DFT results

[r2SCAN meta-GGA] InGaZnO4 in a low-density amorphous state at 5.53 g/cm³, In atom (neighbours O at 2.13, 2.14, 2.18, 2.23, 2.24 and 2.26 Å; nearest metal Ga at 3.04 Å; 4.94 Å from the defect) at an O vacancy (charge +1; the missing O was bonded to 2 In and 1 Ga; nearest metals Ga at 1.8 Å, In at 2.4 Å, In at 3.0 Å, Zn at 3.1 Å and In at 3.4 Å) (remark: a learned potential made the glass; it may ionize in a larger cell; this form is never the stable one in HSE06): local s spin magnetization inside the PAW sphere = 0.005 electrons, p contribution to the atom's net spin in its projector augmented-wave (PAW) sphere = 0.002 electrons, n_d↑ − n_d↓ in the atom's PAW sphere = 0.001 electrons
[HSE06 on r2SCAN geometries] Ga2O3 with an amorphous structure, Ga atom (neighbours O at 1.78, 1.80, 1.84 and 1.88 Å; nearest metal Ga at 3.01 Å; 2.28 Å from the defect) at an O vacancy (charge +1; the missing O was bonded to 3 Ga; nearest metals Ga at 1.5 Å, Ga at 1.8 Å, Ga at 2.3 Å, Ga at 3.2 Å and Ga at 3.3 Å) (remark: a learned potential made the glass; this form is never the stable one in HSE06): local s spin magnetization inside the PAW sphere = -0.002 electrons, p contribution to the atom's net spin in its projector augmented-wave (PAW) sphere = -0.003 electrons, n_d↑ − n_d↓ in the atom's PAW sphere = 0.000 electrons
[HSE06 on r2SCAN geometries] amorphous InGaZnO_x (In/Ga/Zn molar ratio 2/1/2), Zn atom (neighbours O at 1.90 and 1.98 Å; H at 1.61 Å; nearest metal In at 2.82 Å; 1.61 Å from the defect) at an O vacancy holding one H (charge 0; as H on metal; the missing O was bonded to 2 In and 1 Zn; nearest metals Zn at 1.8 Å, In at 2.1 Å, In at 2.4 Å, Zn at 2.9 Å and Ga at 3.6 Å) (remark: a learned potential made the glass; this form is never the stable one in HSE06): local s spin magnetization inside the PAW sphere = 0.031 electrons, p contribution to the atom's net spin in its projector augmented-wave (PAW) sphere = 0.058 electrons, n_d↑ − n_d↓ in the atom's PAW sphere = 0.009 electrons
[HSE06 on r2SCAN geometries] amorphous In-Ga oxide (In:Ga = 1:1), In atom (neighbours O at 2.11, 2.12, 2.24, 2.25, 2.25, 2.41 and 2.52 Å; nearest metal Ga at 3.01 Å; 4.79 Å from the defect) at an O vacancy (charge +1; the missing O was bonded to 3 In and 1 Ga; nearest metals In at 2.1 Å, In at 2.2 Å, In at 2.5 Å, Ga at 3.2 Å and Ga at 3.2 Å) (remark: a learned potential made the glass; this form is never the stable one in HSE06): local s spin magnetization inside the PAW sphere = 0.005 electrons, p contribution to the atom's net spin in its projector augmented-wave (PAW) sphere = 0.002 electrons, n_d↑ − n_d↓ in the atom's PAW sphere = 0.000 electrons
[LAK on r2SCAN geometries] amorphous InGaZnO_x (In/Ga/Zn molar ratio 1/3/2), In atom (neighbours O at 2.06, 2.09, 2.16 and 2.24 Å; H at 2.25 Å; nearest metal Zn at 3.06 Å; 2.02 Å from the defect) at an O vacancy holding one H (charge 0; as H on metal; the missing O was bonded to 2 In and 1 Ga; nearest metals In at 1.7 Å, In at 2.0 Å, Ga at 2.2 Å, Zn at 3.4 Å and Zn at 3.5 Å) (remark: a learned potential made the glass; this form is never the stable one in HSE06): local s spin magnetization inside the PAW sphere = 0.015 electrons, p contribution to the atom's net spin in its projector augmented-wave (PAW) sphere = 0.021 electrons, n_d↑ − n_d↓ in the atom's PAW sphere = 0.007 electrons
[r2SCAN meta-GGA] amorphous Ga-Zn oxide (Ga:Zn = 5:1), O atom (neighbours Ga at 1.77 Å (which has 3 O), Ga at 1.89 Å (5 O); 2.58 Å from the defect) at an O vacancy holding one H (charge 0; as H on metal; the missing O was bonded to 3 Ga; nearest metals Ga at 1.7 Å, Ga at 1.8 Å, Ga at 2.4 Å, Ga at 3.4 Å and Ga at 3.7 Å) (remark: a learned potential made the glass; this form is never the stable one in HSE06): local s spin magnetization inside the PAW sphere = 0.003 electrons, p contribution to the atom's net spin in its projector augmented-wave (PAW) sphere = 0.122 electrons
[LAK on r2SCAN geometries] amorphous InGaZnO_x (In/Ga/Zn molar ratio 1/2/1), O atom (neighbours Ga at 1.86 Å (which has 3 O), Zn at 1.93 Å (4 O), In at 2.06 Å (5 O); 3.09 Å from the defect) at an O vacancy (charge +1; the missing O was bonded to 2 Ga and 1 Zn; nearest metals Zn at 1.8 Å, Ga at 1.9 Å, Ga at 2.3 Å, Ga at 2.9 Å and Ga at 3.6 Å) (remark: a learned potential made the glass; this form is never the stable one in HSE06): local s spin magnetization inside the PAW sphere = 0.006 electrons, p contribution to the atom's net spin in its projector augmented-wave (PAW) sphere = 0.054 electrons
[LAK on r2SCAN geometries] amorphous indium gallium oxide with an atomic In:Ga ratio of 1:5, Ga atom (neighbours O at 1.77, 1.83 and 1.93 Å; H at 1.75 Å; nearest metal Ga at 3.14 Å; 1.75 Å from the defect) with the most spin in its sphere at an O vacancy holding two H (charge +1; as H2; the missing O was bonded to 1 In and 2 Ga; nearest metals Ga at 1.9 Å, Ga at 2.2 Å, In at 2.4 Å, Ga at 3.3 Å and Ga at 3.6 Å) (remark: a learned potential made the glass; this form is never the stable one in HSE06): local s spin magnetization inside the PAW sphere = 0.072 electrons, p contribution to the atom's net spin in its projector augmented-wave (PAW) sphere = 0.102 electrons, n_d↑ − n_d↓ in the atom's PAW sphere = 0.014 electrons